First-principles data

## pyrite-type SiN2, -1.2% uniaxial strain along [001]
GGA-PBEsol results
remark: doubtful
harmonic average of the effective mass of holes over crystal directions: 0.702 m0

## tetragonal CSe2 (P42/mnm, No. 136), at 1 GPa
HLE17 results
remark: doubtful
effective mass of electrons: 1.49 m0